KLiZnO2 [C2/m, No. 12]
functional: r²SCAN
κ_ph,a (300 K, r2SCAN BTE): 3.29 W m-1 K-1
BTE-calculated b-direction phonon thermal conductivity κ_ph at 300 K in r2SCAN: 6.26 W m-1 K-1
κ_L along c at 300 K (r2SCAN-BTE): 2.87 W m-1 K-1
r2SCAN BTE mean free path Λ_50 at 50% thermal conductivity accumulation at 300 K: 14.8 nm
κ_L (avg., isotopically pure, 300 K, r2SCAN-BTE): 4.04 W m-1 K-1
relative weight of four-phonon processes in the scattering of heat-conducting phonons at 300 K (r2SCAN Boltzmann transport): 13.0 %

LaSc3Te6 [P2_1/m, No. 11]
functional: HSE06
magnetization M: 0.00 μ_B/atom

Ta2Ni3Si Laves phase, wavelength: 633, thickness: 10
functional: PBEsol
average C_abs/V of a small sphere in water (λ = 400–700 nm): 13.5 μm² per μm³
average C_abs/V of a small sphere in water (λ = 700–1350 nm): 4.4 μm² per μm³
imaginary part of the interband dielectric function averaged over 800–2500 nm: 45.0

α-copper gallium oxide
functional: r²SCAN
maximum directional lattice thermal conductivity at 300 K from the Boltzmann transport equation with r2SCAN: 42.98 W m-1 K-1

HoMgFe2Co2 [Imm2, No. 44], double counting: fixed, bands: r2scan, kelvin: 600, wavelength: 5000
functional: r²SCAN+DMFT at 600 K with a fixed double counting
remark: 4f levels left out
PM-phase bandgap E_g in the DMFT calculation of optical spectra: 0.0 eV
DMFT reflectance at 5000 nm: 85 %
α(5000 nm) from DMFT: 29.8 per μm
ratio of DMFT to DFT optical spectral weight up to 0.5 eV: 98 %
DMFT solar absorptance of a flat surface: 36.8 %
T_vis of a 10 nm metal film from DMFT: 27 %

zirconia [Pca2_1, No. 29]
functional: an optimally tuned hybrid (PBE-based, with a spin-orbit correction)
theoretical direct–fundamental bandgap difference (optimally tuned hybrid functional): 0.14 eV

Fe2Pt (001) [I4_1/amd, No. 141]
functional: r²SCAN
γ_surf: 2.03 J m-2

Li2Pd3Au7 (012) [Fmmm, No. 69]
functional: r²SCAN+rVV10
γ_surf: 1.37 J m-2

TaVB3 (131) [Cmcm, No. 63]
functional: r²SCAN
workfunction: 4.56 eV

antiperovskite tetramanganese nitride [Pm-3m, No. 221]
functional: r²SCAN
middle principal plasma frequency normalised by the highest: 1
flat-surface solar absorptance: 53 %
visible light transmittance of a film 200 nm thick: 0.00 %
quasi-static Q_LSPR (−ε_1/ε_2) at 555 nm: 0.00
reflectivity at 555 nm: 48 %
polarization contrast in reflectance at 555 nm: 0 points

CuMnVO4 [Cmcm, No. 63]
functional: HSE06
largest atomic magnetic moment: 4.25 μB
magnetization: 0.00 T
E(lowest non-FM order) − E(FM): -11 meV per magnetic atom

Ag2CdSiTe3Se [Cm, No. 8]
functional: DD-RSH-CAM with spin-orbit coupling
theoretical band gap: 1.23 eV

BaSrGdBiO6 [P-1, No. 2]
functional: r²SCAN
volume per atom: 15.7 A^3/atom

full-Heusler Ni2HfSn
functional: r²SCAN
formation energy: -0.48 eV atom⁻¹

CsNa2BN2 [I4/mmm]
functional: r²SCAN
density ρ: 3.63 g cm⁻³
energy relative to competing phases: -37 meV per atom
cohesive energy E_c: 3.74 eV atom⁻¹

Rb2Te2 [P-62m, No. 189]
functional: HSE06
theoretical min. direct gap: 1.75 eV

LaCuTeS [P2_1/c, No. 14]
functional: r²SCAN+rVV10
modulus of elasticity in shear: 37 GPa
modulus of elasticity: 94 GPa

ScTiO [P4/nmm, No. 129]
functional: r²SCAN
density ρ: 4.51 g cm⁻³
energy relative to competing phases: 29 meV per atom
cohesive energy E_c: 5.97 eV atom⁻¹
density of states at the Fermi energy: 0.61 per eV per atom

Ge2TeS [P2_1/m, No. 11]
functional: r²SCAN+rVV10
modulus of elasticity in shear: 16 GPa
modulus of elasticity: 40 GPa

NaSi2N3 [Cmc2_1, No. 36]
functional: r²SCAN, of the electrons alone, at long wavelengths
Δn: 0.071
refr. index: 1.976

Ba3Rh(CN)3 [P63/m], (10-10) surface
functional: r²SCAN
E_vac − E_VBM: 1.81 eV

Mn3Pd7 [Cmmm, No. 65]
functional: r²SCAN+rVV10
formation energy: -0.40 eV atom⁻¹

gallium niobate [C2/m, No. 12]
functional: r²SCAN
κ_ph,a (300 K, r2SCAN BTE): 7.40 W m-1 K-1
BTE-calculated b-direction phonon thermal conductivity κ_ph at 300 K in r2SCAN: 11.15 W m-1 K-1
κ_L along c at 300 K (r2SCAN-BTE): 7.91 W m-1 K-1
r2SCAN BTE mean free path Λ_50 at 50% thermal conductivity accumulation at 300 K: 46.2 nm
κ_L (avg., isotopically pure, 300 K, r2SCAN-BTE): 8.84 W m-1 K-1
relative weight of four-phonon processes in the scattering of heat-conducting phonons at 300 K (r2SCAN Boltzmann transport): 5.7 %

TlCuHfS3 [Cmcm, No. 63]
functional: r²SCAN
density ρ: 7.00 g cm⁻³
energy relative to competing phases: -66 meV per atom
cohesive energy E_c: 4.70 eV atom⁻¹